With transition-state theory on r2SCAN+rVV10, we obtain for the reaction SnH4(g) → SnH3* + H* (dissociative adsorption) at the two atoms of one dimer (bare Ge and bare Ge) on 2×1-reconstructed Ge(001), otherwise Cl-terminated (2.56 nm² simulation cell) (remark: this method missed its lab check on barriers) a base-10 logarithm of the rate constant (s⁻¹) at 300 °C, with the adsorbed state as the initial state of 10.6, a base-10 logarithm of the rate constant (s⁻¹) at 400 °C, with the adsorbed state as the initial state of 10.9 and a base-10 logarithm of the rate constant (s⁻¹) at 500 °C, with the adsorbed state as the initial state of 11.0.

Calculations on the ligand transfer O* + GeF4 → O-GeF3* + F*, which hands F to a top Hf atom (originally bonded to 6 O) on clean (-111)-oriented slab of monoclinic HfO2 (in-plane supercell area: 1.31 nm2) with transition-state theory on r2SCAN+rVV10 (remark: not checked against measurements; a higher saddle may lie on the way; the saddle covers only a later part of the step) yield a base-10 logarithm of the forward rate constant in s⁻¹ at 150 °C, with the adsorbed state as the initial state of 12.0.

Calculations on the etch step (*N)2(*NH)SiH + HF(g) + H2O(g) → (*N)2SiHF···*NH2 + H2O(g) (HF adding across the Si-N back bond (to *NH), with H2O as the proton's relay) on β-Si3N4(0001) with a mixed termination of 6.0 NH2 nm⁻² and 6.0 NH nm⁻² (lateral cell size: 1.50 nm²) with transition-state theory on r2SCAN+rVV10 (remark: this method missed its lab check on barriers; the products lie above the transition state) yield a log10 of the forward rate constant (s⁻¹) at 25 °C, starting from the adsorbed reactant of -4.3, a log10 of the forward rate constant (s⁻¹) at 250 °C, starting from the adsorbed reactant of 2.8 and a log10 of the forward rate constant (s⁻¹) at 600 °C, starting from the adsorbed reactant of 6.6.

With transition-state theory on r2SCAN+rVV10, we obtain for the etch step (*O)3Si(CH3) + HF(g) + HF(g) → (*O)3SiF + CH4(g) + HF(g) (HF replacing CH3, with a second HF as the proton's relay) on α-cristobalite SiO2(101) with 4.9 Si-CH3 per nm² (1.63 nm² cell) (remark: this method missed its lab check on barriers) a log10 of the forward rate constant (s⁻¹) at 25 °C, starting from the adsorbed reactant of -23.5, a log10 of the forward rate constant (s⁻¹) at 250 °C, starting from the adsorbed reactant of -8.5 and a log10 of the forward rate constant (s⁻¹) at 600 °C, starting from the adsorbed reactant of -0.6.

With transition-state theory on HSE06-D3(BJ)//r2SCAN+rVV10, we obtain for the reaction OH* + H* → O* + H2(g) (elimination from an adsorbed fragment; the group's H leaves with the other site's H, and its O atom bonds to that site) at two bonded surface atoms (Al-OH and N-H) on otherwise clean AlN(10-10) (1.23 nm² cell) (remark: not checked against measurements; its electronic state is in doubt; this method's largest rise lies between other states) a decadic logarithm of the unimolecular rate constant in s⁻¹ for barrier crossing at 1100 °C of -4.5, a decadic logarithm of the unimolecular rate constant in s⁻¹ for barrier crossing at 1350 °C of -1.8 and a decadic logarithm of the unimolecular rate constant in s⁻¹ for barrier crossing at 1600 °C of 0.1.

With transition-state theory on HSE06-D3(BJ)//r2SCAN+rVV10, we obtain for the reaction O-InMe2* + H2O → O-InMe(OH)* + CH4 (co-reactant's ligand exchange; following O-H* + InMe3 → O-InMe2* + CH4; the grafted In is bonded to one O and one OH of the surface) on hydroxylated α-Al2O3(0001), with 15.3 bridging OH per nm² (1.37 nm² cell) (remark: r2SCAN+rVV10 missed its lab check on barriers) a log_10 k(300 °C) for barrier crossing by the adsorbed reactant (k in s⁻¹) of 4.7 and a log_10 k(400 °C) for barrier crossing by the adsorbed reactant (k in s⁻¹) of 6.0.

With transition-state theory on HSE06-D3(BJ)//r2SCAN+rVV10, we obtain for the reaction PH3(g) → PH2* + H* (dissociative adsorption; PH2 goes to the In rest atom and H to the In adatom) at an adatom and the nearest rest atom (bare In and bare In) on clean InN(0001)-2×2 with In adatoms (1.30 nm² cell) (remark: r2SCAN+rVV10 missed its lab check on barriers; its electronic state is in doubt; the surface has already gained unpaired spins) a base-10 logarithm of the rate constant (s⁻¹) at 400 °C, with the adsorbed state as the initial state of 7.7, a base-10 logarithm of the rate constant (s⁻¹) at 550 °C, with the adsorbed state as the initial state of 8.6 and a base-10 logarithm of the rate constant (s⁻¹) at 700 °C, with the adsorbed state as the initial state of 9.2.

Calculations on the reaction NH2* + H2O2 → OOH* + NH3 (surface group's replacement) on GaN(10-10), with one NH2 on each top Ga and one H on each top N (0.99 nm² cell) with transition-state theory on r2SCAN+rVV10 (remark: not checked against measurements) yield a log_10 k(300 °C) for barrier crossing by the adsorbed reactant (k in s⁻¹) of 5.2 and a log_10 k(400 °C) for barrier crossing by the adsorbed reactant (k in s⁻¹) of 6.2.